First-principles data

Crystal  Space group  System  Functional  Result
1T-PtSe2  P-3m1  Bi substituting for Pt, 1 in 9  r²SCAN+D3(BJ)  ΔE_sub 1.41 eV
WMo2VSe8  P3m1  Bi substituting for Mo (site 2 of 2), 1 in 6  r²SCAN+rVV10  density of states within about 0.4 eV of the Fermi energy 0.209 states/eV per atom; spin polarization near the Fermi level 2.40 %; total spin moment per cell 3.417 μB; highest spin magnetic moment among all atomic sites 1.161 μB